First-principles data

r2SCAN run on RhSiTi (P-62m) finished: density = 6.92 g/cm³, energy above competing phases = 22 meV/atom, cohesive energy = 5.93 eV/atom, states at Fermi level = 0.75 per eV per atom
r2SCAN+rVV10 run on SnBr2 (tin(II) bromide) (Pmn21) finished: density = 4.56 g/cm³, energy above competing phases = 47 meV/atom, cohesive energy = 2.93 eV/atom [measured: SnBr2 (Pnma): density 4.923 g/cm³, cohesive energy 2.71 eV per atom (heats of formation)]
r2SCAN run on KMn2H5 (P-62m) finished: density = 2.66 g/cm³, energy above competing phases = 67 meV/atom, cohesive energy = 2.45 eV/atom
r2SCAN run on ScPt4Al (I4/mmm) finished: density = 15.33 g/cm³, cohesive energy = 6.15 eV/atom, states at Fermi level = 0.301 per eV per atom
r2SCAN+U run on CrF5Li (C2/c) finished: density = 2.66 g/cm³, energy above competing phases = 10 meV/atom
r2SCAN run on B4Cr4HNi (Imm2) finished: density = 6.39 g/cm³, cohesive energy = 4.87 eV/atom, states at Fermi level = 0.44 per eV per atom
r2SCAN run on MgCo2NiC (P4/mmm) finished: density = 6.49 g/cm³, energy above competing phases = 37 meV/atom, cohesive energy = 4.71 eV/atom, states at Fermi level = 0.17 per eV per atom
r2SCAN run on phase III potassium nitrate finished: density = 2.23 g/cm³, energy above competing phases = -142 meV/atom, cohesive energy = 3.89 eV/atom [measured: KNO3 (Pnma): density 2.109 g/cm³ (specific gravity), cohesive energy 1804.1 kJ/mol (298 K)]